{"compound": "W₂Ta", "space_group": "P6₃/mmc", "method": "r2SCAN+SOC", "density of states within about 0.4 eV of the Fermi energy [states/eV per atom]": 0.718}
{"compound": "Bi₃In₃S₈", "space_group": "R-3m", "system": "Pb-on-In substitution (6-fold site), 1 in every 6 substituted", "method": "DFT (PBEsol)", "density of states within about 0.4 eV of the Fermi energy [states/eV per atom]": 0.204}
{"compound": "anticotunnite Mg₂Si", "system": "Ca-on-Mg substitution (13-fold site), 1 in every 32 substituted", "method": "DFT (PBEsol)", "density of states within about 0.4 eV of the Fermi energy [states/eV per atom]": 0.227}
{"compound": "Mo₄NbTaP₆", "space_group": "P-6m2", "system": "neutral vacancy on the Mo sublattice (site 1 of 2), 48 atoms/cell", "method": "r2SCAN+SOC", "density of states within about 0.4 eV of the Fermi energy [states/eV per atom]": 0.408}
{"compound": "RhPt8Pd2", "space_group": "C2/m", "method": "HSE12s", "density of states within about 0.4 eV of the Fermi energy [states/eV per atom]": 1.163}
{"compound": "Hf₇C₃", "space_group": "R-3m", "system": "Ta-on-Hf substitution (site 4 of 4), 1 in every 28 substituted", "method": "DFT (PBEsol)", "density of states within about 0.4 eV of the Fermi energy [states/eV per atom]": 0.597}
{"compound": "Cu₃Mg₂P", "space_group": "P6₃/mmc", "system": "C-on-P substitution, 1 in every 6 substituted", "method": "DFT (PBEsol)", "density of states within about 0.4 eV of the Fermi energy [states/eV per atom]": 0.229}
{"compound": "TaHfCa₂N₄", "space_group": "P2/m", "method": "hybrid DFT (HSE06)", "density of states within about 0.4 eV of the Fermi energy [states/eV per atom]": 0.171}
{"compound": "ZnPdTi₂", "space_group": "F-43m", "method": "HSE12s", "density of states within about 0.4 eV of the Fermi energy [states/eV per atom]": 0.639, "spin polarisation near the Fermi level [%]": 10.19, "highest spin magnetic moment among all atomic sites [Bohr magnetons]": 1.462}
{"compound": "Ta5VSn2", "space_group": "P-4m2", "system": "Mn substituting for V, 1 in 4", "method": "DFT (r2SCAN)", "density of states within about 0.4 eV of the Fermi energy [states/eV per atom]": 0.858, "spin polarisation near the Fermi level [%]": -17.92, "net spin magnetic moment per cell [Bohr magnetons]": 4.548, "highest spin magnetic moment among all atomic sites [Bohr magnetons]": 3.400}
{"compound": "Ca2RuZn3", "space_group": "R-3m", "system": "Na substituting for Ca, 1 in 8", "method": "hybrid DFT (HSE06)", "density of states within about 0.4 eV of the Fermi energy [states/eV per atom]": 0.350}
{"compound": "HfNbCoGe2", "space_group": "C2/m", "method": "DFT (PBEsol)", "density of states within about 0.4 eV of the Fermi energy [states/eV per atom]": 0.577}
{"compound": "MoTaS₄", "space_group": "P1", "system": "neutral vacancy on the S sublattice (site 4 of 4), 36 atoms/cell", "method": "DFT (r2SCAN)", "density of states within about 0.4 eV of the Fermi energy [states/eV per atom]": 0.359}
{"compound": "Ir₃Mo", "space_group": "P6₃/mmc", "system": "Cu-on-Ir substitution, 1 in every 18 substituted", "method": "N12", "density of states within about 0.4 eV of the Fermi energy [states/eV per atom]": 0.688}
{"compound": "Ti5Pt3", "space_group": "Cmmm", "method": "DFT (PBEsol)", "density of states within about 0.4 eV of the Fermi energy [states/eV per atom]": 1.272}
{"compound": "Ag₇Pt", "space_group": "Fm-3m", "system": "neutral vacancy on the Pt sublattice, 32 atoms/cell", "method": "DFT (r2SCAN)", "density of states within about 0.4 eV of the Fermi energy [states/eV per atom]": 0.263}
{"compound": "ordered InP₀.₅As₀.₅", "space_group": "P4/mmm", "system": "Ge-on-As substitution, 1 in every 8 substituted", "method": "HSEsol", "density of states within about 0.4 eV of the Fermi energy [states/eV per atom]": 0.405}
{"compound": "MoHfCN", "space_group": "P31m", "method": "hybrid DFT (HSE06)", "density of states within about 0.4 eV of the Fermi energy [states/eV per atom]": 0.329, "Voigt–Reuss–Hill shear modulus [GPa]": 122.1, "Young's modulus (Voigt–Reuss–Hill average) [GPa]": 317.6, "second-order elastic constant C11 [GPa]": 402.6, "second-order elastic constant C12 [GPa]": 223.8, "second-order elastic constant C13 [GPa]": 146.7}
{"compound": "Sn₆V₆La", "space_group": "P6/mmm", "system": "Ge-on-Sn substitution (site 1 of 3), 1 in every 18 substituted", "method": "DFT (r2SCAN)", "density of states within about 0.4 eV of the Fermi energy [states/eV per atom]": 0.604}
{"compound": "ScZn2Ge", "space_group": "P4/mmm", "system": "neutral Ge vacancy, 32-atom cell", "method": "DFT (r2SCAN)", "density of states within about 0.4 eV of the Fermi energy [states/eV per atom]": 0.361}
{"compound": "Fe₆MgP₄", "space_group": "P-6m2", "method": "TM", "density of states within about 0.4 eV of the Fermi energy [states/eV per atom]": 0.930}
{"compound": "InGa2B2Sb5", "space_group": "Cm", "system": "neutral Ga vacancy (site 2 of 2), 30-atom cell", "method": "N12", "density of states within about 0.4 eV of the Fermi energy [states/eV per atom]": 0.241}
{"compound": "TaNb4VN6", "space_group": "R3", "method": "DFT (PBEsol)", "density of states within about 0.4 eV of the Fermi energy [states/eV per atom]": 0.244}
{"compound": "V₃CaSb₄", "space_group": "Fmmm", "system": "Ge-on-Sb substitution (6-fold site), 1 in every 16 substituted", "method": "optPBE-vdW", "density of states within about 0.4 eV of the Fermi energy [states/eV per atom]": 0.752}
{"compound": "Au2CuAg3In8", "space_group": "P1", "method": "hybrid DFT (HSE06)", "density of states within about 0.4 eV of the Fermi energy [states/eV per atom]": 0.333}
{"compound": "Ta₃C₂", "space_group": "R-3m", "system": "Sc-on-Ta substitution (6-fold site), 1 in every 21 substituted", "method": "r2SCAN-L", "density of states within about 0.4 eV of the Fermi energy [states/eV per atom]": 0.302}
{"compound": "PdMg₃Ca₂", "space_group": "R-3m", "system": "Zn-on-Mg substitution, 8.33% Zn doping", "method": "DFT (r2SCAN)", "density of states within about 0.4 eV of the Fermi energy [states/eV per atom]": 0.584}
{"compound": "Al₈Pt₂Rh₃Co", "space_group": "Cm", "method": "hybrid DFT (HSE06)", "density of states within about 0.4 eV of the Fermi energy [states/eV per atom]": 0.245, "enthalpy of mixing ΔH_mix from the R-3m end members Co₂PtAl₄ and Rh₂PtAl₄ [meV/atom]": 4.124}
{"compound": "Y₆SiTe₃S₂", "space_group": "C2/m", "method": "hybrid DFT (HSE06)", "density of states within about 0.4 eV of the Fermi energy [states/eV per atom]": 0.316}
{"compound": "IrTa", "space_group": "Pmma", "method": "OFR2", "density of states within about 0.4 eV of the Fermi energy [states/eV per atom]": 0.767}
{"compound": "CuY₂Te", "space_group": "P2₁/m", "system": "Cd-on-Cu substitution, 1 in every 8 substituted", "method": "TM", "density of states within about 0.4 eV of the Fermi energy [states/eV per atom]": 0.734}
{"compound": "Co₃Zr₂Si₄", "space_group": "Cmce", "method": "DFT (PBEsol)", "density of states within about 0.4 eV of the Fermi energy [states/eV per atom]": 0.555}